La2WN4 (Fddd), (010) surface, 5.3 Å film
functional: r2SCAN
ionization energy: 4.7 eV

Pt2Ni (No. 139)
functional: PBEsol
atomic volume: 14 Å³ per atom

ZrSbSe (C2/m), Ge substituting for Sb, 1 in 10
functional: PBEsol
N(E) within ~0.4 eV of E_F: 0.234 states/eV per atom

Y3Sc2InN6 (C2/m), (100) surface, 15.0 Å film
functional: HSE12
remark: doubtful: it includes the strain energy of another functional's geometry
E_surf: 2.6 J m-2

Hf2VS4Te2 (No. 12)
functional: LDA
net magnetic moment μ: 0.2 μB/atom

Ag2HgGeS2Te2 (No. 42), Sb_Te, substitution level 1/8
functional: r2SCAN
N(E) within ~0.4 eV of E_F: 0.133 states/eV per atom

CsFe2S3 (No. 12), neutral V_S (6-fold site), 24 atoms per supercell, pure elements as reference
functional: HSE06
remark: doubtful: it includes the strain energy of another functional's geometry
formation enthalpy: 1.7 eV

Sc2PdSi2 (P4/mbm)
functional: r2SCAN+D3(BJ)
formation energy from the elements: -1.0 eV/atom

K2CdGeSe4, (100) surface slab, around 8 Å in thickness, indices relative to the ordered structure's axes
functional: HISS+SOC
calculated bandgap energy: 2.8 eV

CaCuBi(001) (No. 129), d_slab = 13.8 Å
functional: PBEsol
mean NN distance: 2.858 Å
distance between the top and bottom atomic planes of the slab: 10.73 Å
shortest nearest-neighbor distance: 2.783 Å

Y3Ge2Si2(001) (No. 12), d_slab = 20.0 Å
functional: vdW-DF3-opt1
calculated bandgap energy: 0.0 eV

Cd4SnS4Se (No. 160), neutral V_Cd (site 1 of 4), simulation box of 30 atoms
functional: TM
N(E) within ~0.4 eV of E_F: 0.154 states/eV per atom